Simulation summary

Task: estimate the PBEsol + transition-state theory with r2SCAN vibrations result for PdSi (palladium monosilicide) [Pnma] (off-stoichiometric, +0.2 at.% Si) (remark: the same calculation in r2SCAN missed its lab check on diffusion in compounds; a lower path may exist).
Answer: Arrhenius activation energy of the a-axis net-transport diffusion coefficient (not the tracer one) of Pd at 300 °C 2.22 eV, lg D of Pd parallel to a at 100 °C, mass-transport diffusivity rather than tracer diffusivity, D in cm² s⁻¹ -33.9, lg D of Pd parallel to a at 300 °C, mass-transport diffusivity rather than tracer diffusivity, D in cm² s⁻¹ -23.6 and lg D of Pd parallel to a at 400 °C, mass-transport diffusivity rather than tracer diffusivity, D in cm² s⁻¹ -20.6